Relaxed structures from a DFT study of these cases:
- a 2-atom Mn cluster on θ-TaN(0001), with a full layer of NH in the places of the next N
- a single Mn adatom on θ-TaN(0001), with a full layer of NH in the places of the next N
- a 3-atom Mn cluster on θ-TaN(0001), with a full layer of NH in the places of the next N
- a 4-atom Mn cluster on θ-TaN(0001), with a full layer of NH in the places of the next N
- a 5-atom Mn cluster on θ-TaN(0001), with a full layer of NH in the places of the next N
- a 6-atom Mn cluster on θ-TaN(0001), with a full layer of NH in the places of the next N

They can include metastable forms and reference structures, such as a clean host or a free molecule. Learned potentials proposed many of the starting structures, and made any amorphous part.

A slab (H12Mn6N48Ta48, net moment 8.7 μB), relaxed in PBEsol with the first 36 atoms held:
114
Lattice="10.1499 0 0 -5.0749 8.79 0 0 0 29.4" pbc="T T F"
Ta 0 0 2
Ta 5.075 0 2
Ta 2.537 1.465 2
Ta 7.612 1.465 2
Ta 0 2.93 2
Ta 5.075 2.93 2
Ta -2.538 4.395 2
Ta 2.537 4.395 2
Ta 0 5.86 2
Ta 5.075 5.86 2
Ta -2.538 7.325 2
Ta 2.537 7.325 2
N 3.383 0 3.44
N 8.458 0 3.44
N 0.846 1.465 3.44
N 5.921 1.465 3.44
N -1.692 2.93 3.44
N 3.383 2.93 3.44
N 0.846 4.395 3.44
N 5.921 4.395 3.44
N -1.692 5.86 3.44
N 3.383 5.86 3.44
N -4.229 7.325 3.44
N 0.846 7.325 3.44
Ta 0 0 4.88
Ta 5.075 0 4.88
Ta 2.537 1.465 4.88
Ta 7.612 1.465 4.88
Ta 0 2.93 4.88
Ta 5.075 2.93 4.88
Ta -2.538 4.395 4.88
Ta 2.537 4.395 4.88
Ta 0 5.86 4.88
Ta 5.075 5.86 4.88
Ta -2.538 7.325 4.88
Ta 2.537 7.325 4.88
N 3.384 0 6.309
N 8.457 0.002 6.315
N 0.844 1.463 6.312
N 5.921 1.466 6.313
N 3.385 2.929 6.311
N 8.458 2.928 6.312
N 0.846 4.394 6.31
N 5.92 4.394 6.311
N -1.691 5.858 6.309
N 3.381 5.861 6.31
N 0.846 7.325 6.311
N 5.918 7.326 6.31
Ta 5.077 0.003 7.757
Ta 10.146 0.001 7.763
Ta 2.539 1.463 7.756
Ta 7.612 1.468 7.767
Ta -0.001 2.927 7.76
Ta 5.076 2.933 7.759
Ta -2.537 4.395 7.754
Ta 2.539 4.394 7.755
Ta 0.003 5.859 7.756
Ta 5.07 5.862 7.75
Ta -2.538 7.324 7.751
Ta 2.537 7.329 7.759
N 8.452 0.014 9.185
N 0.844 1.455 9.175
N 5.921 1.478 9.181
N 3.395 2.921 9.168
N 8.457 2.926 9.174
N 0.853 4.385 9.165
N 5.918 4.407 9.163
N -1.689 5.852 9.158
N 3.371 5.863 9.162
N 0.851 7.33 9.167
N 5.914 7.322 9.162
N -1.689 8.786 9.16
Ta 2.533 1.456 10.612
Ta 0.001 2.926 10.62
Ta 5.073 2.923 10.636
Ta -2.518 4.4 10.604
Ta 2.519 4.371 10.61
Ta 0.002 5.858 10.621
Ta 5.063 5.878 10.593
Ta -2.527 7.326 10.593
Ta 2.525 7.344 10.623
Ta 0.002 8.788 10.609
Ta 0.006 0.015 10.652
Ta 7.622 1.451 10.656
N -1.702 5.871 11.845
N -1.688 8.788 11.848
N 0.858 1.477 11.872
N 3.387 2.938 11.943
N 0.837 4.391 11.858
N 5.929 4.494 11.909
N -4.206 7.32 11.913
N 0.838 7.322 11.863
N 5.92 1.47 11.953
N 8.422 2.945 11.977
N 3.288 5.822 11.973
N 3.402 8.742 11.99
H 6.347 5.041 12.732
H 2.529 5.978 12.677
H 5.581 1.019 12.818
H 3.101 2.418 12.79
H -1.1 3 12.795
H -3.611 7.271 12.771
H 8.195 0.387 12.883
H 0.864 1.442 12.894
H 0.893 4.368 12.881
H -1.662 5.842 12.871
H 0.806 7.35 12.886
H -1.7 8.733 12.87
Mn 6.678 3.025 13.117
Mn 4.23 4.37 13.094
Mn 4.359 7.162 13.123
Mn 5.878 5.596 14.839
Mn 4.956 3.422 15.146
Mn 3.556 5.541 15.107

A slab (H12Mn6N48Ta48, net moment 0.2 μB), relaxed in PBEsol with the first 36 atoms held:
114
Lattice="10.1499 0 0 -5.0749 8.79 0 0 0 29.4" pbc="T T F"
Ta 0 0 2
Ta 5.075 0 2
Ta 2.537 1.465 2
Ta 7.612 1.465 2
Ta 0 2.93 2
Ta 5.075 2.93 2
Ta -2.538 4.395 2
Ta 2.537 4.395 2
Ta 0 5.86 2
Ta 5.075 5.86 2
Ta -2.538 7.325 2
Ta 2.537 7.325 2
N 3.383 0 3.44
N 8.458 0 3.44
N 0.846 1.465 3.44
N 5.921 1.465 3.44
N -1.692 2.93 3.44
N 3.383 2.93 3.44
N 0.846 4.395 3.44
N 5.921 4.395 3.44
N -1.692 5.86 3.44
N 3.383 5.86 3.44
N -4.229 7.325 3.44
N 0.846 7.325 3.44
Ta 0 0 4.88
Ta 5.075 0 4.88
Ta 2.537 1.465 4.88
Ta 7.612 1.465 4.88
Ta 0 2.93 4.88
Ta 5.075 2.93 4.88
Ta -2.538 4.395 4.88
Ta 2.537 4.395 4.88
Ta 0 5.86 4.88
Ta 5.075 5.86 4.88
Ta -2.538 7.325 4.88
Ta 2.537 7.325 4.88
N 3.384 0.002 6.32
N 0.846 1.466 6.32
N 5.92 1.463 6.316
N -1.69 2.929 6.318
N 3.381 2.928 6.316
N 0.844 4.394 6.316
N 5.922 4.396 6.316
N -1.691 5.859 6.316
N 3.383 5.863 6.317
N -4.23 7.325 6.316
N 0.846 7.327 6.321
N 3.382 8.788 6.317
Ta 5.074 2.93 7.748
Ta 2.536 4.396 7.748
Ta 5.075 0.003 7.76
Ta 2.537 1.466 7.76
Ta 7.613 1.463 7.754
Ta 0.001 2.93 7.76
Ta -2.535 4.394 7.755
Ta 0 5.86 7.754
Ta 5.075 5.861 7.752
Ta -2.536 7.324 7.752
Ta 2.537 7.327 7.761
Ta 5.073 8.788 7.754
N 3.383 0.006 9.187
N 0.848 1.463 9.19
N 5.92 1.467 9.171
N -1.682 2.922 9.181
N 3.379 2.933 9.17
N 0.845 4.396 9.172
N 5.926 4.398 9.172
N -1.69 5.857 9.174
N 3.383 5.868 9.182
N 0.845 7.33 9.193
N 5.92 7.321 9.174
N 3.379 8.783 9.182
Ta 7.612 1.469 10.596
Ta 5.074 2.949 10.584
Ta 2.546 4.405 10.578
Ta 7.606 4.393 10.63
Ta 0.001 5.874 10.604
Ta 5.086 5.857 10.63
Ta -2.534 7.317 10.591
Ta -0.012 8.789 10.648
Ta 5.072 8.777 10.595
Ta 2.528 1.453 10.653
Ta -0.003 2.915 10.65
Ta 2.535 7.318 10.662
N 0.834 1.429 11.942
N 5.939 1.564 11.949
N 8.437 2.905 11.935
N 5.923 4.371 11.929
N 0.908 4.468 11.942
N -1.684 5.852 11.935
N -4.196 7.334 11.915
N 0.82 7.323 11.95
N -1.711 8.767 11.942
N 8.467 0.038 11.987
N 3.413 3.003 11.967
N 3.406 5.85 11.973
H 3.783 3.47 12.849
H 3.074 5.24 12.771
H 8.885 0.438 12.853
H 0.655 1.038 12.886
H 6.17 2.073 12.859
H 8.245 2.477 12.865
H 6.208 4.004 12.865
H 1.161 4.927 12.883
H -1.971 6.23 12.856
H 0.519 6.922 12.862
H -4.139 7.737 12.871
H -1.948 8.332 12.85
Mn -0.807 4.329 13.112
Mn 6.543 0.083 13.193
Mn 4.15 1.425 13.171
Mn 1.648 2.916 13.154
Mn 5.261 5.805 13.378
Mn 3.243 7.228 13.536

A slab (H12Mn6N48Ta48, net moment 1.4 μB), relaxed in PBEsol with the first 36 atoms held:
114
Lattice="10.1499 0 0 -5.0749 8.79 0 0 0 29.4" pbc="T T F"
Ta 0 0 2
Ta 5.075 0 2
Ta 2.537 1.465 2
Ta 7.612 1.465 2
Ta 0 2.93 2
Ta 5.075 2.93 2
Ta -2.538 4.395 2
Ta 2.537 4.395 2
Ta 0 5.86 2
Ta 5.075 5.86 2
Ta -2.538 7.325 2
Ta 2.537 7.325 2
N 3.383 0 3.44
N 8.458 0 3.44
N 0.846 1.465 3.44
N 5.921 1.465 3.44
N -1.692 2.93 3.44
N 3.383 2.93 3.44
N 0.846 4.395 3.44
N 5.921 4.395 3.44
N -1.692 5.86 3.44
N 3.383 5.86 3.44
N -4.229 7.325 3.44
N 0.846 7.325 3.44
Ta 0 0 4.88
Ta 5.075 0 4.88
Ta 2.537 1.465 4.88
Ta 7.612 1.465 4.88
Ta 0 2.93 4.88
Ta 5.075 2.93 4.88
Ta -2.538 4.395 4.88
Ta 2.537 4.395 4.88
Ta 0 5.86 4.88
Ta 5.075 5.86 4.88
Ta -2.538 7.325 4.88
Ta 2.537 7.325 4.88
N 3.384 -0.001 6.311
N 8.459 0.001 6.312
N 0.844 1.465 6.312
N 5.922 1.467 6.316
N -1.688 2.923 6.308
N 3.383 2.931 6.312
N 0.843 4.395 6.316
N 5.912 4.395 6.308
N -1.688 5.867 6.308
N 3.383 5.859 6.312
N -4.228 7.323 6.316
N 0.845 7.326 6.311
Ta -2.538 4.395 7.714
Ta 5.078 0.006 7.76
Ta 2.537 1.465 7.753
Ta 7.617 1.461 7.763
Ta 0.001 2.924 7.763
Ta 5.069 2.932 7.763
Ta 2.53 4.395 7.761
Ta 0.002 5.866 7.762
Ta 5.069 5.858 7.763
Ta -2.534 7.329 7.762
Ta 2.537 7.325 7.753
Ta -5.072 8.784 7.761
N 8.468 2.91 9.143
N 5.899 4.394 9.143
N -1.681 5.879 9.135
N 8.469 0.007 9.168
N 0.834 1.457 9.167
N 5.93 1.481 9.185
N 3.383 2.943 9.168
N 0.829 4.395 9.187
N 3.382 5.846 9.168
N -4.222 7.31 9.187
N 0.835 7.335 9.165
N -1.678 8.786 9.165
Ta -2.53 4.408 10.428
Ta 5.095 0.036 10.622
Ta 2.537 1.463 10.588
Ta 2.495 4.393 10.623
Ta 2.537 7.324 10.589
Ta 5.094 8.752 10.623
Ta 7.643 1.444 10.677
Ta -0.001 2.895 10.675
Ta 5.042 2.946 10.677
Ta 5.044 5.842 10.676
Ta 0.001 5.9 10.675
Ta -2.504 7.346 10.675
N 3.395 0.063 11.852
N 0.893 1.422 11.851
N 3.321 2.906 11.85
N 3.322 5.879 11.851
N 0.895 7.366 11.852
N 3.394 8.724 11.851
N 5.944 1.506 11.973
N 0.791 4.396 11.971
N -4.201 7.279 11.972
N 8.705 2.487 12.408
N 5.414 4.386 12.411
N -1.443 6.293 12.401
Mn 6.941 3.231 12.609
Mn -1.216 4.388 12.578
Mn 6.945 5.535 12.579
H 3.326 0.133 12.87
H 5.752 1.176 12.925
H 0.975 1.468 12.869
H -0.994 1.722 12.942
H 3.312 2.81 12.868
H 1.171 4.399 12.924
H 4.525 4.394 12.944
H 3.317 5.975 12.869
H 0.971 7.332 12.871
H -4.386 7.609 12.926
H 3.313 8.671 12.868
H -1.004 7.05 12.963
Mn -1.859 3.285 14.477
Mn 6.314 4.421 14.478
Mn -1.88 5.534 14.495

A slab (H12Mn6N48Ta48, net moment 1.8 μB), relaxed in PBEsol with the first 36 atoms held:
114
Lattice="10.1499 0 0 -5.0749 8.79 0 0 0 29.4" pbc="T T F"
Ta 0 0 2
Ta 5.075 0 2
Ta 2.537 1.465 2
Ta 7.612 1.465 2
Ta 0 2.93 2
Ta 5.075 2.93 2
Ta -2.538 4.395 2
Ta 2.537 4.395 2
Ta 0 5.86 2
Ta 5.075 5.86 2
Ta -2.538 7.325 2
Ta 2.537 7.325 2
N 3.383 0 3.44
N 8.458 0 3.44
N 0.846 1.465 3.44
N 5.921 1.465 3.44
N -1.692 2.93 3.44
N 3.383 2.93 3.44
N 0.846 4.395 3.44
N 5.921 4.395 3.44
N -1.692 5.86 3.44
N 3.383 5.86 3.44
N -4.229 7.325 3.44
N 0.846 7.325 3.44
Ta 0 0 4.88
Ta 5.075 0 4.88
Ta 2.537 1.465 4.88
Ta 7.612 1.465 4.88
Ta 0 2.93 4.88
Ta 5.075 2.93 4.88
Ta -2.538 4.395 4.88
Ta 2.537 4.395 4.88
Ta 0 5.86 4.88
Ta 5.075 5.86 4.88
Ta -2.538 7.325 4.88
Ta 2.537 7.325 4.88
N 3.383 0 6.311
N 8.458 0.001 6.311
N 0.846 1.465 6.31
N 5.922 1.465 6.311
N -1.692 2.929 6.311
N 3.383 2.93 6.311
N 0.846 4.395 6.31
N 5.921 4.394 6.309
N -1.693 5.861 6.311
N 3.382 5.859 6.31
N -4.229 7.325 6.31
N 0.846 7.326 6.309
Ta 0 0 7.753
Ta 5.075 0.001 7.757
Ta 2.537 1.465 7.755
Ta 7.615 1.465 7.762
Ta 0 2.931 7.754
Ta 5.075 2.929 7.757
Ta -2.537 4.395 7.757
Ta 2.536 4.393 7.76
Ta -0.001 5.862 7.755
Ta 5.074 5.858 7.754
Ta -2.539 7.327 7.76
Ta 2.537 7.325 7.757
N 3.382 0.005 9.166
N 8.462 0 9.166
N 0.848 1.466 9.151
N 5.932 1.464 9.173
N -1.688 2.929 9.167
N 3.382 2.926 9.167
N 0.843 4.396 9.164
N 5.921 4.394 9.164
N -1.698 5.869 9.17
N 3.377 5.851 9.17
N 0.846 7.327 9.165
N 5.918 7.324 9.161
Ta 5.078 -0.001 10.614
Ta 2.562 1.464 10.621
Ta 7.59 1.463 10.642
Ta 5.079 2.93 10.612
Ta -0.004 2.95 10.61
Ta 2.546 4.415 10.639
Ta 7.609 4.396 10.616
Ta 5.073 5.85 10.605
Ta -0.002 5.869 10.607
Ta -2.529 7.307 10.637
Ta 2.532 7.324 10.617
Ta 5.069 8.772 10.606
N 8.462 0.006 11.949
N 0.851 1.466 11.87
N 5.898 1.465 11.866
N 3.382 2.941 11.941
N 8.458 2.916 11.946
N 0.845 4.397 11.928
N 5.921 4.395 11.854
N -1.682 5.842 11.863
N 3.396 5.88 11.863
N -4.225 7.327 11.921
N 0.844 7.326 11.854
N -1.716 8.785 11.948
H 3.926 0.038 12.811
H 3.904 2.882 12.836
H -1.916 3.372 12.848
H 0.507 4.817 12.808
H 5.589 6.862 12.783
H 3.184 8.325 12.849
Mn -0.692 1.473 12.913
H 5.974 1.467 12.886
H 5.915 4.394 12.876
H 3.367 5.824 12.884
H -1.72 5.908 12.882
H 0.85 7.322 12.876
Mn 1.614 0.058 13.047
Mn 1.679 2.868 13.043
Mn -0.121 1.995 14.936
Mn 2.224 1.477 14.953
Mn -4.577 8.561 15.126
H -2.957 8.635 15.669

A slab (H12Mn6N48Ta48, net moment 0.5 μB), relaxed in PBEsol with the first 36 atoms held:
114
Lattice="10.1499 0 0 -5.0749 8.79 0 0 0 29.4" pbc="T T F"
Ta 0 0 2
Ta 5.075 0 2
Ta 2.537 1.465 2
Ta 7.612 1.465 2
Ta 0 2.93 2
Ta 5.075 2.93 2
Ta -2.538 4.395 2
Ta 2.537 4.395 2
Ta 0 5.86 2
Ta 5.075 5.86 2
Ta -2.538 7.325 2
Ta 2.537 7.325 2
N 3.383 0 3.44
N 8.458 0 3.44
N 0.846 1.465 3.44
N 5.921 1.465 3.44
N -1.692 2.93 3.44
N 3.383 2.93 3.44
N 0.846 4.395 3.44
N 5.921 4.395 3.44
N -1.692 5.86 3.44
N 3.383 5.86 3.44
N -4.229 7.325 3.44
N 0.846 7.325 3.44
Ta 0 0 4.88
Ta 5.075 0 4.88
Ta 2.537 1.465 4.88
Ta 7.612 1.465 4.88
Ta 0 2.93 4.88
Ta 5.075 2.93 4.88
Ta -2.538 4.395 4.88
Ta 2.537 4.395 4.88
Ta 0 5.86 4.88
Ta 5.075 5.86 4.88
Ta -2.538 7.325 4.88
Ta 2.537 7.325 4.88
N 3.384 0.003 6.322
N 8.46 0.005 6.308
N 0.851 1.47 6.316
N 5.918 1.462 6.321
N -1.692 2.93 6.316
N 3.386 2.924 6.316
N 0.839 4.397 6.313
N 5.922 4.385 6.311
N -1.691 5.859 6.316
N 3.382 5.859 6.301
N -4.225 7.329 6.306
N 0.839 7.327 6.314
Ta 0.01 0.009 7.746
Ta 2.536 4.389 7.734
Ta 5.081 5.858 7.723
Ta 2.534 7.33 7.728
Ta 2.542 1.47 7.777
Ta 7.611 1.466 7.761
Ta -0.002 2.933 7.764
Ta 5.072 2.92 7.772
Ta 7.61 4.391 7.761
Ta -0.008 5.865 7.768
Ta -2.535 7.326 7.759
Ta -0.001 8.785 7.779
N 8.484 0.006 9.131
N 3.394 5.861 9.08
N -4.23 7.329 9.134
N 5.923 1.445 9.199
N 0.856 1.48 9.185
N -1.69 2.931 9.188
N 3.389 2.936 9.192
N 0.824 4.409 9.154
N 5.909 4.38 9.15
N -1.705 5.856 9.182
N 0.841 7.326 9.185
N -1.691 8.78 9.199
Ta 2.48 4.487 10.544
Ta 5.074 5.851 10.544
Ta 2.606 7.355 10.537
Ta 0.036 0.021 10.607
Ta 7.651 1.455 10.643
Ta 7.576 4.359 10.636
Ta -2.567 7.319 10.641
Ta 2.565 1.455 10.681
Ta 5.079 2.862 10.679
Ta -0.016 2.953 10.658
Ta -0.061 5.879 10.675
Ta -0.017 8.745 10.703
N 3.396 5.886 11.812
N 8.451 2.928 11.874
N 5.825 4.37 11.925
N 0.813 4.463 11.931
N 5.857 7.337 11.882
N -1.744 8.759 11.885
N 3.472 8.765 11.895
N 6.021 1.383 11.996
N 0.899 1.55 12.005
N -1.825 5.807 11.976
N 3.663 2.529 12.366
N 0.376 7.234 12.397
Mn 1.901 3.178 12.72
Mn 1.82 8.412 12.735
Mn 4.091 4.38 12.761
H 0.575 1.068 12.862
H 5.984 1.849 12.912
H -1.701 2.958 12.895
H -1.382 5.627 12.889
Mn 6.485 5.842 12.928
Mn 1.749 5.898 12.88
H -1.859 8.737 12.901
H 4.023 1.824 13.032
H -0.429 7.311 13.041
Mn 4.204 7.326 12.952
H 2.601 4.358 13.814
H 5.029 6.043 13.887
H 2.719 7.208 13.879
H 4.737 8.252 14.11
H 7.043 5.146 14.253

A slab (H12Mn6N48Ta48, net moment 0.9 μB), relaxed in PBEsol with the first 36 atoms held:
114
Lattice="10.1499 0 0 -5.0749 8.79 0 0 0 29.4" pbc="T T F"
Ta 0 0 2
Ta 5.075 0 2
Ta 2.537 1.465 2
Ta 7.612 1.465 2
Ta 0 2.93 2
Ta 5.075 2.93 2
Ta -2.538 4.395 2
Ta 2.537 4.395 2
Ta 0 5.86 2
Ta 5.075 5.86 2
Ta -2.538 7.325 2
Ta 2.537 7.325 2
N 3.383 0 3.44
N 8.458 0 3.44
N 0.846 1.465 3.44
N 5.921 1.465 3.44
N -1.692 2.93 3.44
N 3.383 2.93 3.44
N 0.846 4.395 3.44
N 5.921 4.395 3.44
N -1.692 5.86 3.44
N 3.383 5.86 3.44
N -4.229 7.325 3.44
N 0.846 7.325 3.44
Ta 0 0 4.88
Ta 5.075 0 4.88
Ta 2.537 1.465 4.88
Ta 7.612 1.465 4.88
Ta 0 2.93 4.88
Ta 5.075 2.93 4.88
Ta -2.538 4.395 4.88
Ta 2.537 4.395 4.88
Ta 0 5.86 4.88
Ta 5.075 5.86 4.88
Ta -2.538 7.325 4.88
Ta 2.537 7.325 4.88
N 0.842 1.464 6.314
N 5.924 1.465 6.307
N -1.691 2.931 6.314
N 3.38 2.932 6.31
N 0.845 4.396 6.317
N 5.922 4.399 6.311
N -1.691 5.859 6.315
N 3.383 5.861 6.317
N 0.849 7.321 6.311
N 5.919 7.325 6.316
N -1.695 8.788 6.308
N 3.385 8.788 6.317
Ta 2.534 1.465 7.745
Ta 5.075 2.933 7.736
Ta 0.002 8.787 7.734
Ta 10.148 -0.001 7.767
Ta 7.616 1.465 7.754
Ta -0.002 2.929 7.763
Ta -2.537 4.397 7.76
Ta 2.535 4.399 7.762
Ta 0.001 5.859 7.764
Ta 5.074 5.863 7.764
Ta -2.539 7.323 7.755
Ta 2.541 7.322 7.767
N 5.926 1.466 9.129
N 3.377 2.931 9.145
N -1.693 8.789 9.136
N 0.842 1.464 9.176
N 8.454 2.935 9.179
N 0.843 4.397 9.19
N 5.92 4.404 9.16
N -1.691 5.858 9.18
N 3.386 5.861 9.193
N 0.854 7.319 9.163
N 5.917 7.322 9.187
N 3.385 8.786 9.191
Ta 2.526 1.482 10.6
Ta 7.619 1.465 10.626
Ta -0.009 2.929 10.621
Ta 5.075 2.941 10.56
Ta -2.528 4.412 10.634
Ta 2.522 4.386 10.647
Ta 5.09 5.872 10.646
Ta -2.542 7.317 10.62
Ta 0.011 8.784 10.553
Ta 0.013 5.85 10.655
Ta 2.537 7.306 10.656
Ta 5.049 8.785 10.652
N 3.427 0.04 11.846
N 5.867 1.462 11.845
N 3.384 2.888 11.899
N 0.834 4.369 11.88
N 5.954 4.388 11.933
N 0.857 1.442 11.96
N 8.413 2.935 11.959
N 3.402 5.825 11.997
N -1.669 5.897 11.959
N 0.85 7.349 11.963
N -4.204 7.36 11.984
N 3.35 8.789 11.968
H 0.753 1.96 12.846
H 5.736 6.831 12.846
H 8.885 0.074 12.888
H -1.283 2.905 12.883
Mn 4.303 4.217 12.882
H 0.872 4.432 12.899
H -2.01 5.515 12.855
H 3.082 6.282 12.866
Mn 1.911 0.013 12.967
Mn 6.569 0.113 12.996
Mn 6.586 2.878 12.988
Mn -0.773 7.494 12.972
Mn 4.163 1.508 13.061
H -2.365 7.653 13.936
H 2.55 1.176 13.995
H 7.143 1.585 14.027
H 5.103 2.869 13.961
H -0.204 8.759 13.971

A slab (H12Mn6N48Ta48, net moment 4 μB), relaxed in r2SCAN+rVV10 with the first 36 atoms held:
114
Lattice="10.1499 0 0 -5.0749 8.79 0 0 0 29.4" pbc="T T F"
Ta 0 0 2
Ta 5.075 0 2
Ta 2.537 1.465 2
Ta 7.612 1.465 2
Ta 0 2.93 2
Ta 5.075 2.93 2
Ta -2.538 4.395 2
Ta 2.537 4.395 2
Ta 0 5.86 2
Ta 5.075 5.86 2
Ta -2.538 7.325 2
Ta 2.537 7.325 2
N 3.383 0 3.44
N 8.458 0 3.44
N 0.846 1.465 3.44
N 5.921 1.465 3.44
N -1.692 2.93 3.44
N 3.383 2.93 3.44
N 0.846 4.395 3.44
N 5.921 4.395 3.44
N -1.692 5.86 3.44
N 3.383 5.86 3.44
N -4.229 7.325 3.44
N 0.846 7.325 3.44
Ta 0 0 4.88
Ta 5.075 0 4.88
Ta 2.537 1.465 4.88
Ta 7.612 1.465 4.88
Ta 0 2.93 4.88
Ta 5.075 2.93 4.88
Ta -2.538 4.395 4.88
Ta 2.537 4.395 4.88
Ta 0 5.86 4.88
Ta 5.075 5.86 4.88
Ta -2.538 7.325 4.88
Ta 2.537 7.325 4.88
N 3.384 0.002 6.329
N 0.847 1.467 6.33
N 5.92 1.464 6.326
N -1.691 2.932 6.33
N 3.382 2.929 6.326
N 0.845 4.394 6.326
N 5.921 4.397 6.33
N -1.693 5.858 6.326
N 3.384 5.862 6.329
N 0.847 7.327 6.33
N 5.92 7.324 6.326
N 3.382 8.789 6.326
Ta 5.076 0.002 7.77
Ta 10.149 -0.001 7.762
Ta 2.538 1.467 7.77
Ta 7.612 1.464 7.762
Ta 0.001 2.932 7.77
Ta 5.074 2.929 7.762
Ta -2.537 4.397 7.77
Ta 2.537 4.394 7.762
Ta -0.001 5.859 7.763
Ta 5.076 5.862 7.77
Ta -2.538 7.324 7.762
Ta 2.538 7.327 7.77
N 3.385 0.003 9.206
N 0.847 1.469 9.207
N 5.92 1.463 9.197
N -1.69 2.933 9.207
N 3.382 2.929 9.196
N 0.844 4.393 9.197
N 5.922 4.398 9.206
N -1.693 5.859 9.197
N 3.385 5.863 9.206
N 0.847 7.328 9.207
N 5.92 7.323 9.197
N 3.382 8.788 9.197
Ta 0.002 0.005 10.606
Ta 7.614 1.469 10.606
Ta 5.077 2.934 10.605
Ta 2.54 4.399 10.605
Ta 0.002 5.864 10.607
Ta -2.535 7.329 10.605
Ta 2.53 1.453 10.675
Ta -0.007 2.918 10.678
Ta 7.604 4.383 10.675
Ta 5.068 5.848 10.676
Ta 2.53 7.313 10.675
Ta -0.007 8.778 10.676
N 8.492 0.059 12.017
N 0.837 1.444 11.971
N 5.955 1.525 12.015
N 8.444 2.911 11.97
N 3.418 2.99 12.015
N 5.909 4.375 11.97
N 0.881 4.455 12.016
N 3.371 5.84 11.969
N -1.657 5.92 12.019
N 0.835 7.305 11.97
N -4.196 7.385 12.013
N -1.704 8.771 11.97
H 8.808 0.618 12.819
H 6.279 2.069 12.824
H 3.724 3.546 12.822
H 1.21 4.996 12.826
H -1.348 6.483 12.82
H -3.871 7.924 12.827
H 0.606 1.031 12.879
H 8.213 2.518 12.888
H 5.669 3.968 12.879
H 3.141 5.441 12.885
H 0.601 6.9 12.882
H -1.935 8.374 12.886
Mn 4.192 1.4 13.318
Mn 1.65 2.852 13.328
Mn -0.882 4.331 13.323
Mn 6.722 5.785 13.328
Mn 4.192 7.258 13.32
Mn 1.65 8.717 13.325

A slab (H12Mn6N48Ta48, net moment 0.4 μB), relaxed in RPBE with the first 36 atoms held:
114
Lattice="10.1499 0 0 -5.0749 8.79 0 0 0 29.4" pbc="T T F"
Ta 0 0 2
Ta 5.075 0 2
Ta 2.537 1.465 2
Ta 7.612 1.465 2
Ta 0 2.93 2
Ta 5.075 2.93 2
Ta -2.538 4.395 2
Ta 2.537 4.395 2
Ta 0 5.86 2
Ta 5.075 5.86 2
Ta -2.538 7.325 2
Ta 2.537 7.325 2
N 3.383 0 3.44
N 8.458 0 3.44
N 0.846 1.465 3.44
N 5.921 1.465 3.44
N -1.692 2.93 3.44
N 3.383 2.93 3.44
N 0.846 4.395 3.44
N 5.921 4.395 3.44
N -1.692 5.86 3.44
N 3.383 5.86 3.44
N -4.229 7.325 3.44
N 0.846 7.325 3.44
Ta 0 0 4.88
Ta 5.075 0 4.88
Ta 2.537 1.465 4.88
Ta 7.612 1.465 4.88
Ta 0 2.93 4.88
Ta 5.075 2.93 4.88
Ta -2.538 4.395 4.88
Ta 2.537 4.395 4.88
Ta 0 5.86 4.88
Ta 5.075 5.86 4.88
Ta -2.538 7.325 4.88
Ta 2.537 7.325 4.88
N 3.384 0.002 6.346
N 0.846 1.466 6.346
N 5.92 1.464 6.343
N -1.691 2.93 6.346
N 3.382 2.929 6.342
N 0.845 4.394 6.343
N 5.922 4.396 6.345
N -1.692 5.859 6.342
N 3.384 5.862 6.347
N 0.847 7.327 6.348
N 5.92 7.324 6.342
N 3.382 8.788 6.344
Ta 5.076 0.002 7.815
Ta 2.538 1.467 7.814
Ta 7.613 1.464 7.808
Ta 0.001 2.931 7.815
Ta 5.075 2.93 7.805
Ta -2.536 4.395 7.813
Ta 2.537 4.396 7.806
Ta 0 5.86 7.808
Ta 5.075 5.861 7.814
Ta -2.537 7.324 7.806
Ta 2.538 7.326 7.819
Ta 5.074 8.788 7.807
N 3.383 0.007 9.266
N 0.849 1.466 9.268
N 5.92 1.465 9.255
N -1.684 2.925 9.264
N 3.381 2.931 9.254
N 0.844 4.394 9.255
N 5.923 4.397 9.261
N -1.691 5.857 9.254
N 3.384 5.866 9.272
N 0.847 7.33 9.273
N 5.92 7.322 9.255
N 3.38 8.784 9.262
Ta 7.614 1.466 10.7
Ta 5.073 2.94 10.69
Ta 2.541 4.401 10.689
Ta 0.002 5.869 10.703
Ta -2.531 7.32 10.69
Ta 5.075 8.781 10.691
Ta 2.53 1.454 10.765
Ta -0.005 2.917 10.763
Ta 7.606 4.393 10.755
Ta 5.072 5.856 10.767
Ta 2.533 7.316 10.785
Ta -0.012 8.785 10.762
N 8.489 0.049 12.121
N 0.836 1.439 12.077
N 5.949 1.542 12.104
N 8.444 2.907 12.076
N 3.417 2.998 12.122
N 5.931 4.369 12.078
N 0.901 4.464 12.114
N 3.379 5.845 12.089
N -1.662 5.867 12.069
N -4.175 7.349 12.054
N 0.815 7.32 12.086
N -1.706 8.775 12.083
H 3.805 3.509 12.938
H 1.202 5.017 12.942
H 8.852 0.521 12.962
H 0.633 1.029 12.999
H 6.213 2.06 12.968
H 8.238 2.475 12.99
H 5.971 3.881 12.99
H 3.19 5.311 12.954
H -1.836 6.299 12.989
H 0.502 6.903 12.977
H -4.157 7.855 12.954
H -1.984 8.311 12.956
Mn 1.637 2.892 13.436
Mn -0.853 4.33 13.381
Mn 1.493 8.785 13.443
Mn 4.114 1.395 13.461
Mn 5.808 5.848 13.678
Mn 3.556 7.23 13.802
